PET-OMat-S (machine-learned potential) gives MnFe2Pb3 (Cmmm) a lowest optical phonon at the zone centre (negative if imaginary) of -41.73 cm⁻¹.
PET-OMAD-S+D3(BJ) (machine-learned potential) gives SnPtS4 (P3m1) (remark: doubtful: it relaxed to a cell whose proportions differ from the given one's by over 8%) a lowest optical phonon at the zone centre (negative if imaginary) of 40.93 cm⁻¹.
DFT-r2SCAN predicts that InGaAlSb3 (Cm) (-3% strain applied along the [001] axis) has a lowest optical phonon at the zone centre (negative if imaginary) of 50.08 cm⁻¹.
PET-OMat-S (machine-learned potential) gives Hf3ZnO (Cmcm) a lowest optical phonon at the zone centre (negative if imaginary) of 69.92 cm⁻¹.